crystal  method  remark  E(substitutional Te) − E(most stable Te state there) [eV]  energy of the Te–vacancy pair on the Ag lattice sites above the Te ground-state configuration there [eV]
Te diffusion in fcc Ag (bulk)  r²SCAN  this method missed its lab check  0.00  0.53